Task: estimate the PET-OMAD-S (machine-learned potential) result for a neutral vacancy on the hafnium sublattice (V$_{Hf}$) (3-fold site) in Hf$_{2}$Ti$_{6}$C$_{5}$ [Cm] (26-site supercell, all Δμ = 0 relative to the elemental phases).
Answer: defect formation energy 3.77 eV

Q: What does HSE06 give for the (10$\bar{1}$0) surface of TaWGe [P$\bar{6}$2m] (18.3 Å thick film)?
A: The DOS near E$_{F}$ (about ±0.2 eV) is 0.341 states/eV per atom.

Task: estimate the PET-OMat-S (machine-learned potential) result for the (110) surface of Rh$_{5}$CoAl$_{4}$ [P4/mmm] (8.3 Å thick film).
Answer: surface energy 1.81 J/m2

Task: estimate the r2SCAN result for a chromium dopant on a manganese site (Cr$_{Mn}$) in MgMnRh$_{2}$ [P4/mmm] (1 of 8 replaced).
Answer: DOS near E$_{F}$ (about ±0.4 eV) 0.628 states/eV per atom, spin polarization near the Fermi level 1.51 %, net magnetic moment of the simulation cell (spin only) 1.041 μ_B and largest single-site spin moment (m$_{max}$) 4.035 μ_B

Q: What does PBEsol give for the (11$\bar{2}$0) surface of wurtzite copper(I) hydride (7.1 Å thick film)?
A: The surface energy is 0.54 J/m2.

Q: What does r2SCAN give for the (100) surface of CuAsSe [Pnma] (11.6 Å film)?
A: The avg. NN distance r$_{NN}$ is 2.344 Å, the distance between the top and bottom atomic planes of the slab is 9.919 Å and the minimum distance between any two atoms is 2.311 Å.

Task: estimate the HSE06 result for the (100) surface of TiSiC2 [P-4m2] (7.9 Å film).
Answer: VBM depth below vacuum 4.80 eV

Task: estimate the r2SCAN result for Bi substituting for Sb (4-fold site) in La2Pd4AuSb3 [C222] (1 in 9).
Answer: substitution energy E$_{sub}$ 0.59 eV

Task: estimate the HSE06+D3(BJ) result for HfZr$_{3}$Se$_{8}$ [R$\bar{3}$m].
Answer: volume 24.4 Å³/atom

Task: estimate the HSE06 result for MgHgZn2Te4 [P3m1].
Answer: lattice parameter along the a axis 4.465 Å, unit-cell parameter c 14.72 Å, ρ 5.660 g/cm3, avg. NN distance r$_{NN}$ 2.707 Å and minimum distance between any two atoms 2.665 Å

Task: estimate the PBEsol result for AuInSn [C2/m].
Answer: DOS near E$_{F}$ (about ±0.4 eV) 0.432 states/eV per atom, polycrystalline shear modulus in the Voigt-Reuss-Hill approximation 12.12 GPa, VRH Young's modulus 34.16 GPa, ν$_{H}$ 0.409, v$_{L}$ (polycrystal) 2.828 km s⁻¹ and transverse elastic wave velocity in the polycrystal 1.108 km s⁻¹

Task: estimate the r2SCAN+D4 result for In$_{2}$AlN$_{3}$ [R3].
Answer: calculated max. energy gap near E$_{F}$ 1.038 eV and calculated gap between the highest occupied and lowest unoccupied levels 1.038 eV

Q: What does r2SCAN give for a phosphorus dopant on a carbon site (P$_{C}$) (site 4 of 6) in Ta$_{4}$NbV$_{3}$C$_{8}$ [Pmm2] (1 of 16 replaced)?
A: The DOS near E$_{F}$ (about ±0.4 eV) is 0.395 states/eV per atom.

Task: estimate the r2SCAN+rVV10 result for a cadmium dopant on an indium site (Cd$_{In}$) in InCuHfSe$_{3}$ [Cmcm] (1 of 6 replaced) (remark: doubtful: it includes the strain energy of another functional's geometry).
Answer: substitution energy E$_{sub}$ 0.71 eV

Q: What does SevenNet-l3i5 (machine-learned potential) give for a sulfur dopant on an oxygen site (S$_{O}$) in CuRh$_{2}$O$_{4}$ [I4$_{1}$/amd] (1 of 16 replaced)?
A: The substitution energy E$_{sub}$ is 1.24 eV.

Q: What does OFR2 give for FePt$_{4}$Pd [P4/mmm]?
A: The calculated electronic band gap is 0.00 eV.

Task: estimate the r2SCAN result for the (0001) surface of Fe$_{2}$Co$_{2}$Al [R$\bar{3}$m] (12.3 Å thick film).
Answer: DOS near E$_{F}$ (about ±0.2 eV) 0.515 states/eV per atom, spin polarization near the Fermi level -32.72 % and largest single-site spin moment (m$_{max}$) 3.042 μ_B

Task: estimate the MACE-MPA-0 (machine-learned potential) result for a silicon dopant on a carbon site (Si$_{C}$) (site 2 of 3) in HfTi$_{3}$Mo$_{4}$C$_{8}$ [P$\bar{1}$] (1 of 24 replaced).
Answer: substitution energy E$_{sub}$ 1.74 eV

Q: What does PBEsol give for a neutral vacancy on the barium sublattice (V$_{Ba}$) in Ba$_{2}$La$_{2}$NiTe$_{2}$O$_{12}$ [R$\bar{3}$] (38-atom simulation cell)?
A: The net magnetic moment of the simulation cell (spin only) is 2 μ_B and the largest single-site spin moment (m$_{max}$) is 0.841 μ_B.

Q: What does SG4 give for Cu$_{3}$Sn [P6$_{3}$/mmc]?
A: The DOS near E$_{F}$ (about ±0.4 eV) is 0.262 states/eV per atom.

Q: What does HSE06 give for tetragonal zirconium dioxide?
A: The calculated max. energy gap near E$_{F}$ is 5.742 eV and the calculated gap between the highest occupied and lowest unoccupied levels is 5.742 eV.
Experimentally, ZrO2 (P42/nmc) has a band gap of 5.8 eV (tetragonal).

Task: estimate the r2SCAN result for the (100) surface of MgCu$_{2}$GeSe$_{4}$ [I$\bar{4}$2m] (8.6 Å thick film).
Answer: VBM depth below vacuum 5.49 eV

Q: What does N12 give for the (100) surface of Ca2Ir2Al3 [C2/m] (9.4 Å film)?
A: The electron work function is 3.14 eV.

Task: estimate the r2SCAN+rVV10 result for CaCo$_{2}$BP [I4mm].
Answer: DOS near E$_{F}$ (about ±0.4 eV) 0.383 states/eV per atom

Task: estimate the r2SCAN result for TiCuAl [I4mm].
Answer: lattice parameter along the a axis 2.848 Å and unit-cell parameter c 10.56 Å

Q: What does LDA give for BaGa$_{2}$Ge$_{2}$ [P$\bar{3}$m1]?
A: The DOS near E$_{F}$ (about ±0.2 eV) is 0.231 states/eV per atom.

Task: estimate the PBEsol result for Zr substituting for Ti (8-fold site) in Ti5Rh3 [P63/mcm] (1 in 20).
Answer: DOS near E$_{F}$ (about ±0.4 eV) 1.151 states/eV per atom

Task: estimate the PET-OMat-S (machine-learned potential) result for a mercury dopant on a zinc site (Hg$_{Zn}$) in CdZnSeTe [I2$_{1}$2$_{1}$2$_{1}$] (1 of 8 replaced).
Answer: substitution energy E$_{sub}$ 0.88 eV

Q: What does r2SCAN give for the (10-10) surface of LaScNiP2 [P63mc] (13.8 Å film)?
A: The DOS near E$_{F}$ (about ±0.2 eV) is 0.388 states/eV per atom.

Task: estimate the N12 result for the (11$\bar{2}$0) surface of InAlSbAs [P3m1] (13.0 Å thick film) (remark: doubtful: it includes the strain energy of another functional's geometry).
Answer: surface energy 0.42 J/m2

Task: estimate the MN15 result for In$_{2}$GaPSb$_{2}$ [P3m1].
Answer: calculated max. energy gap near E$_{F}$ 0.442 eV and calculated gap between the highest occupied and lowest unoccupied levels 0.442 eV

Task: estimate the mBEEF result for HfGeO$_{4}$ (hafnium germanate) [P2$_{1}$2$_{1}$2].
Answer: calculated max. energy gap near E$_{F}$ 3.712 eV and calculated gap between the highest occupied and lowest unoccupied levels 3.712 eV